GFN1-xTB (tight binding) gives iridium (+3.6% shear strain between [001] and [110]) an energy relative to the unstrained cell of 8.660 meV/atom and a shear stress of 4.638 GPa. GW (G0W0 from PBEsol) gives zincblende zinc sulfide (space group F-43m) (-0.8% uniaxial strain along [111]) a theoretical band gap of 3.35 eV. Experimentally, unstrained ZnS (zinc blende, F-43m) has a band gap of 3.68 eV (direct, bulk).